1. nickel (Fm-3m, #225), B–vacancy complex, ferromagnetic, equilibrium vacancy concentration, B2H6 and H2 at 1 bar each, assuming no compound formation: r2SCAN on rescaled RPBE geometries (remark: not checked against measurements; this functional tends to overestimate metals' moments) common logarithm of the equilibrium B-to-host atom ratio in solid solution at 100 °C -4.9
2. gold (Fm-3m, #225), B interstitial, B2H6 and H2 partial pressures of 1 bar each, compound formation neglected: PBEsol on rescaled r2SCAN geometries (remark: the same calculation in r2SCAN missed its lab check on heats of solution) common logarithm of the equilibrium B-to-host atom ratio in solid solution at 100 °C -14.1, common logarithm of the equilibrium B-to-host atom ratio in solid solution at 400 °C -5.5
3. platinum dialuminide (Fm-3m, #225), B interstitial, host Pt forced off its site and replaced there by B, exposed to 1 bar B2H6 + 1 bar H2, compound formation suppressed: PBEsol on rescaled r2SCAN geometries (remark: not checked against measurements; the lowest interstitial has a host atom off its site, which may take a high barrier to reach; in the undisturbed crystal it would dissolve less, bind to vacancies much more strongly and perhaps move faster) common logarithm of the equilibrium B-to-host atom ratio in solid solution at 100 °C -9.3, common logarithm of the equilibrium B-to-host atom ratio in solid solution at 400 °C -2.5